Q: What does DFT-PBEsol give for Si2C (disilicon carbide) in P3m1?
A: The volume is 12.6 Å³ per atom.

Q: What does DFT-PBE give for MoP (molybdenum monophosphide) in I41md (remark: doubtful: it includes the strain energy of another functional's geometry)?
A: The energy of formation is -0.64 eV per atom.